- amorphous InGaZnO4 of low density (5.24 g/cm³), H atom (of a hydroxyl; nearest O at 0.977 and 2.07 Å; its O has In at 2.07 Å (which has 6 O), In at 2.11 Å (6 O)) at an O vacancy holding two H (charge +2; as one H on metal and a hydroxyl; the missing O was bonded to 2 Ga and 2 Zn; nearest metals Ga at 1.8 Å, Ga at 1.9 Å, Zn at 2.6 Å, Zn at 3.4 Å and Zn at 3.6 Å): r2SCAN meta-GGA (remark: such values missed their lab check, which had only other elements; a learned potential made the glass; includes a lasting rearrangement of the glass) ²H NMR quadrupolar coupling parameter C_Q 0.258 MHz, EFG tensor asymmetry 0.08